DFT results

With DFT-PBEsol, we obtain for GaB2P3 [P3m1, no. 156] ((0001) plane strained biaxially by +1.6%) a total energy per atom referenced to zero strain of 5.681 meV per atom and an average in-plane stress (tensile positive) of 4.161 GPa.
With DFT-PBEsol, we obtain for TaZrCo4Si4 [Cmmm, no. 65] (remark: without LO-TO splitting) a top zone-centre optical mode of 552 cm^-1.